Computed values

gas-phase dissociative electron attachment e⁻ + SnMe4 → SnMe3⁻ + CH3 | r2SCAN-D4//ωB97X-D3(BJ) (remark: not checked against measurements) | thermochemical threshold energy at 0 K 1.19 eV
Si(111), with one H on each top Si atom, etch step (*Si)Si(OH)3 + H2O(g) + H2O(g) → *SiH + H2O(g) + Si(OH)4(g) (H2O breaking the last Si-Si back bond, with a second H2O as the proton's relay; once the site has reacted with 2 H2O), 1.15 nm² cell | HSE06-D3(BJ)//r2SCAN+rVV10 with a ωB97M-V cluster correction (remark: not checked against measurements; may include the relief of strain in an etched pit) | reaction energy (from the separated reactants to the separated products) -1.44 eV | reaction energy (from the separated reactants to the adsorbed products, before desorption) -2.24 eV | desorption energy of both gaseous products 0.80 eV
Nb<sub>2</sub>F<sub>5</sub> [Im-3m] | rev-vdW-DF2 (remark: not checked against measurements; has imaginary modes; open d shells are described poorly without a U) | harmonic free energy of formation at 200 °C (from solid Nb and F2 gas at 1 bar) -2.537 eV/atom | harmonic free energy of formation at 300 °C (from solid Nb and F2 gas at 1 bar) -2.477 eV/atom | harmonic free energy of formation at 400 °C (from solid Nb and F2 gas at 1 bar) -2.417 eV/atom
the gas-phase reaction Zn(dmap)2 → Zn(dmap) + dmap, dmap: 1-dimethylamino-2-propoxo | r2SCAN-D4//PBE0-D3(BJ) (remark: not checked against measurements) | bond dissociation enthalpy at 298 K 374.6 kJ/mol
BaPdSb<sub>2</sub> [Cmcm], r2SCAN structure, axes a < c < b | r2SCAN+SOC (remark: without dispersion, so weakly bound layers or chains may lie too far apart) | product ρλ of resistivity and mean free path (constant mean free path, along a) 26.4 ×10⁻¹⁶ Ω m² | product ρλ of resistivity and mean free path (constant mean free path, along b) 74.9 ×10⁻¹⁶ Ω m² | product ρλ of resistivity and mean free path (constant mean free path, along c) 20.6 ×10⁻¹⁶ Ω m² | product ρλ of resistivity and mean free path (constant mean free path, from the conductivity's mean over directions) 30.1 ×10⁻¹⁶ Ω m²
unmodified β-Ga<sub>2</sub>O<sub>3</sub>(010) surface, ligand transfer O* + SiF4 → O-SiF3* + F*, which hands F to a top Ga atom (originally bonded to 3 O), 1.37 nm² cell | transition-state theory on HSE06-D3(BJ)//r2SCAN+rVV10 (remark: not checked against measurements; a higher saddle may lie on the way; the saddle covers only a later part of the step; the surface is metastable, as it has a lower form) | log10 of the rate constant of crossing the barrier in s⁻¹ (from the adsorbed state, 150 °C) 10.9 | log10 of the rate constant of crossing the barrier in s⁻¹ (from the adsorbed state, 250 °C) 11.3 | log10 of the rate constant of crossing the barrier in s⁻¹ (from the adsorbed state, 350 °C) 11.5
wurtzite-type CoO(0001) surface with a bridging OH coverage of 5.7 nm⁻² (model of the native oxide of Co), reaction OH* + BuSH → SBu* + H2O (BuSH = butanethiol), 1.40 nm² cell, gas at 10 Pa | transition-state theory on HSE06-D3(BJ)//r2SCAN+rVV10 (remark: not checked against measurements) | Arrhenius activation energy of desorption of the gaseous product (250 °C) 0.63 eV | log10 of the rate constant of desorption of the gaseous product in s⁻¹ (250 °C) 10.0
the gas-phase ligand exchange Pt(acac)2 + BH3 → PtH(acac) + BH2OC(CH3)(CHC(CH3)(O)), acac: acetylacetonate | ωB97X-D3(BJ) | reaction entropy at 298 K and 1 bar 69.9 J/(mol K) | zero-point contribution to the reaction enthalpy 6.8 kJ/mol